Computed values

- monoclinic Sr2Ni (space group C2/m, no. 12): r²SCAN+rVV10 net spin moment 0.00 Bohr magnetons per atom
- Na2MgF4 (space group Pbam): DFT (r2SCAN) c-axis electron effective mass 0.58 m_e, electron m* (∥ a) 0.58 m_e, electron effective mass along b 0.60 m_e
- orthorhombic BaRuSi (space group Cmcm, no. 63): r²SCAN+rVV10 ⟨q_Bader⟩(Ba) 1.07 e, ⟨q_Bader⟩(Ru) -1.03 e, ⟨q_Bader⟩(Si) -0.04 e
- BaPd2S4 (space group P21/m): r²SCAN shifted to the HSE06 gap principal refractive index at 589 nm (axis nearly normal to the ab plane) 3.43, n (E ∥ b, λ = 589 nm) 3.55, refractive index for 589 nm light polarised at an angle of 10° to the a-axis 3.88
- cubic Sc3Co6Si2 (space group Im-3m, no. 229): DFT (r2SCAN) Co quadrupolar coupling constant C_Q (absolute value) 18.1 MHz, highest Co NQR frequency 3.54 MHz, V_zz at the Si nucleus 2.67 ×10²¹ V/m², η_Q(Si) 0.00
- monoclinic Na3FeO3 (space group P21/c, no. 14): r²SCAN+U bulk modulus 67 GPa
- tetragonal SrNi2AsP (space group I4mm, no. 107): DFT (r2SCAN) ρλ product along the least favorable axis 27.1 ×10⁻¹⁶ Ω m²
- hexagonal DyNiIn (space group P-62m, no. 189): DFT (r2SCAN) shear elastic modulus 28.9 GPa, Young's modulus E 78.7 GPa, transverse contraction ratio 0.36, ρ 9.40 g/cm³, bulk modulus (K) 94.4 GPa, universal elastic anisotropy (A_U) 2.3
- rhombohedral LaBrClF (space group R3m, no. 160): r²SCAN+rVV10 NN La–F separation 2.42 Å, NN Cl–F separation 2.98 Å, NN La–Br separation 3.13 Å
- monoclinic TlSrTiBr6 (space group Cc, no. 9): r²SCAN+U+rVV10 shifted to the HSE06 gap refractive index n (λ → ∞) 2.02, ε_∞ 4.07, real refractive index (589 nm) 2.10, birefringence in the long-wavelength limit 0.053, optical anisotropy Δn (589 nm) 0.060, photon energy hν at the 1 per micron onset of direct absorption 2.67 eV
- monoclinic BaYCuS3 (space group P21/m, no. 11): DFT (r2SCAN) Ba 5p orbital occupancy per atom 6.0, barycentre of the filled part of the Ba 5p band referenced to the valence band edge E_v -13.16 eV, Y 4d orbital occupancy per atom 1.8, Cu 3d orbital occupancy per atom 9.7, barycentre of the filled part of the Cu 3d band referenced to the valence band edge E_v -1.94 eV, S 3p orbital occupancy per atom 5.0
- tetragonal CeMg2H7 (space group P41212, no. 92): DFT (r2SCAN) effective mass of electrons 15.00 m_e
- monoclinic AgBIF4 (space group C2/m, no. 12): r²SCAN+rVV10 shifted to the HSE06 gap n (E ∥ b, λ = 589 nm) 1.61, refractive index for 589 nm light polarised at an angle of 22° to the a-axis 1.72, 589 nm refractive index for polarization 31° off the c-axis 3.18
- trigonal Cs2RhAgH6 (space group P-3m1, no. 164): DFT (r2SCAN) average Bader volume of Cs 40.0 Å3, average Bader volume of Rh 16.9 Å3, average Bader volume of Ag 23.3 Å3, average Bader volume of H 10.0 Å3
- CaZrO3 (space group Cmcm): DFT (r2SCAN) heat of formation -3.56 eV/atom; vs experiment: CaZrO3 (perovskite, Pnma): formation enthalpy -1766.9 kJ/mol (298.15 K)
- Ag2Cu2TeO6 (space group C2/m): hybrid DFT (HSE06) magnitude of the largest Cu magnetic moment within atomic spheres 0.74 μ_B, magnitude of the largest O magnetic moment within atomic spheres 0.11 μ_B
- triclinic RbSb2(PO4)(SO4)2 (space group P-1, no. 2): DFT (r2SCAN) P 3p orbital occupancy per atom 1.1, barycentre of the filled part of the P 3p band referenced to the valence band edge E_v -5.91 eV, S 3p orbital occupancy per atom 1.2, barycentre of the filled part of the S 3p band referenced to the valence band edge E_v -6.31 eV, O 2p orbital occupancy per atom 4.9, barycentre of the filled part of the O 2p band referenced to the valence band edge E_v -3.30 eV
- monoclinic Pd2Pt2Au3 (space group C2/m, no. 12): DFT (r2SCAN) V_zz at the Pd nucleus -1.81 ×10²¹ V/m², η_Q(Pd) 0.21, Pd quadrupolar coupling constant C_Q (absolute value) 28.9 MHz, highest Pd NQR frequency 8.60 MHz
- monoclinic VCoAs (space group P21/m, no. 11): DFT (r2SCAN) net spin moment 0.00 Bohr magnetons per atom
- tetragonal CePu4Co3 (space group P4/mbm, no. 127): DFT (r2SCAN) absorption cross section per unit volume of a small sphere in water from 400 to 700 nm 10 μm²/μm³, absorption cross section per unit volume of a small sphere in water from 700 to 1350 nm 3.2 μm²/μm³
- tetragonal CaAuAl3 (space group I4mm, no. 107): DFT (r2SCAN) heat of formation -0.54 eV/atom
- tetragonal Hf2IrZn (space group P4/mmm, no. 123): DFT (r2SCAN) Drude plasma energy ħΩ_p 4.57 eV, root-mean-square Fermi velocity 5.39 ×10⁵ m/s, ρλ 13.1 ×10⁻¹⁶ Ω m², ω_p,min 3.50 eV, maximum plasma energy ħω_p 5.03 eV, best-axis ρλ 11.4 ×10⁻¹⁶ Ω m²
- tetragonal Y4Mg3Rh (space group P4/mmm, no. 123): DFT (r2SCAN) Y 4d projected DOS at the Fermi level (states/eV per Y atom) 1.06, Rh 4d projected DOS at the Fermi level (states/eV per Rh atom) 0.40
- orthorhombic BaEr2ZnO5 (space group Pnma, no. 62): DFT (r2SCAN) O 2p orbital occupancy per atom 5.1, barycentre of the filled part of the O 2p band referenced to the valence band edge E_v -2.16 eV
- rhombohedral PtSe (space group R-3m, no. 166): r²SCAN+rVV10 NN Pt–Se separation 2.44 Å
- tetragonal NaSr2 (space group I4/mmm, no. 139): DFT (r2SCAN) NN Na–Sr separation 3.92 Å
- monoclinic Rh2SnTe (space group P21/c, no. 14): DFT (r2SCAN) (remark: metallic, and in good metals electrons carry most of the heat) Pugh's ductility index (B/G) 2.60, longitudinal sound velocity v_L 4.47 km s⁻¹, v_t 2.26 km s⁻¹, average sound velocity 2.53 km s⁻¹, Debye temperature 283 K, minimal lattice thermal conductivity (k_min) 0.71 W m-1 K-1
- tetragonal Y2RuIn (space group P4/mmm, no. 123): DFT (r2SCAN) ⟨q_Bader⟩(Y) 1.51 e, ⟨q_Bader⟩(Ru) -1.92 e, ⟨q_Bader⟩(In) -1.09 e
- Fe3Co5 (space group Im-3m): r²SCAN + SOC orbital moment per Fe atom (M ∥ a) 0.046 μ_B
- hexagonal YMgAl (space group P-62m, no. 189): DFT (r2SCAN) V_zz at the Y nucleus -6.25 ×10²¹ V/m², η_Q(Y) 0.84, V_zz at the Mg nucleus 0.25 ×10²¹ V/m², η_Q(Mg) 0.30, Mg quadrupolar coupling constant C_Q (absolute value) 1.22 MHz, highest Mg NQR frequency 0.361 MHz
- Cu2ZnGeTe4 (space group I-42m): HSE06 + SOC effective mass of electrons 0.24 m_e
- tetragonal TlNi2Se2 (space group I4/mmm, no. 139): DFT (r2SCAN) DOS at the Fermi level (SOC included) 0.54 per eV per atom